First-principles data

nitrogen interstitial in the subsurface region of NiSi2(111) (Si-terminated), the most weakly bound atom of an adsorbed layer of 5.9 N atoms/nm² (3 per cell), with the others left on the surface, most stable site 2.58 to 5.16 Å deep / r2SCAN+rVV10 on rescaled rev-vdW-DF2 geometries (remark: the same calculation in rev-vdW-DF2 missed its lab check on pure metals; the layer reconstructs the surface, and other reconstructions may be lower; a whole plane shifted sideways, so it may depend on the slab's size) / relative energy vs. surface N: 1.67 eV